DFT results

Formula & Symmetry & Method & Result \\
\hline
La3OsO7 & Cmcm & DFT-r2SCAN & root mean square displacement (RMSD) of La along the crystallographic a axis at 298 K 0.071 angstrom; rms displacement of La along the b axis at 298 K 0.100 angstrom; √⟨u_c²⟩ of La at 298 K 0.070 angstrom; root mean square displacement (RMSD) of Os along the crystallographic a axis at 298 K 0.055 angstrom; rms displacement of Os along the b axis at 298 K 0.063 angstrom; √⟨u_c²⟩ of Os at 298 K 0.051 angstrom \\
monoclinic gallium(III) oxide & - & DFT-r2SCAN & root mean square displacement (RMSD) of Ga along the crystallographic a axis at 298 K 0.065 angstrom; rms displacement of Ga along the b axis at 298 K 0.060 angstrom; √⟨u_c²⟩ of Ga at 298 K 0.064 angstrom; root mean square displacement (RMSD) of O along the crystallographic a axis at 298 K 0.074 angstrom; rms displacement of O along the b axis at 298 K 0.068 angstrom; √⟨u_c²⟩ of O at 298 K 0.074 angstrom \\
β-chromium(III) phosphate & Cmcm & r2SCAN+U & root mean square displacement (RMSD) of O along the crystallographic a axis at 298 K 0.071 angstrom; rms displacement of O along the b axis at 298 K 0.071 angstrom; √⟨u_c²⟩ of O at 298 K 0.071 angstrom \\
Sr3InCrO6 & R-3c & r2SCAN+U & √⟨u_c²⟩ of O at 298 K 0.075 angstrom; square root of the mean-square displacement (MSD) of O along an axis normal to c at 298 K 0.082 angstrom \\
CaIn2Se4 & Cccm & r2SCAN+rVV10 & root mean square displacement (RMSD) of Se along the crystallographic a axis at 298 K 0.112 angstrom; rms displacement of Se along the b axis at 298 K 0.123 angstrom; √⟨u_c²⟩ of Se at 298 K 0.111 angstrom \\
CrScMgS4 & Imma & DFT-r2SCAN & root mean square displacement (RMSD) of Mg along the crystallographic a axis at 298 K 0.095 angstrom; rms displacement of Mg along the b axis at 298 K 0.100 angstrom; √⟨u_c²⟩ of Mg at 298 K 0.096 angstrom; root mean square displacement (RMSD) of Sc along the crystallographic a axis at 298 K 0.098 angstrom; rms displacement of Sc along the b axis at 298 K 0.090 angstrom; √⟨u_c²⟩ of Sc at 298 K 0.096 angstrom \\
VBaOF4 & Fdd2 & r2SCAN+U & root mean square displacement (RMSD) of Ba along the crystallographic a axis at 298 K 0.107 angstrom; rms displacement of Ba along the b axis at 298 K 0.105 angstrom; √⟨u_c²⟩ of Ba at 298 K 0.108 angstrom; root mean square displacement (RMSD) of V along the crystallographic a axis at 298 K 0.092 angstrom; rms displacement of V along the b axis at 298 K 0.085 angstrom; √⟨u_c²⟩ of V at 298 K 0.090 angstrom \\
InNaS2 & R-3m & DFT-r2SCAN & √⟨u_c²⟩ of Na at 298 K 0.123 angstrom; square root of the mean-square displacement (MSD) of Na along an axis normal to c at 298 K 0.134 angstrom; √⟨u_c²⟩ of In at 298 K 0.106 angstrom; square root of the mean-square displacement (MSD) of In along an axis normal to c at 298 K 0.086 angstrom; √⟨u_c²⟩ of S at 298 K 0.095 angstrom; square root of the mean-square displacement (MSD) of S along an axis normal to c at 298 K 0.092 angstrom \\